First-principles data

At the PBEsol level, IrRh3P8 (P1) shows an average electron effective mass of 1.63 m0.

At the vdW-DF3-opt1 level, the (110) face of intermetallic Ti₄AgAl₅ (P4/mmm) (slab thickness = 8.0 Å) shows a theoretical band gap Eg of 0.00 eV.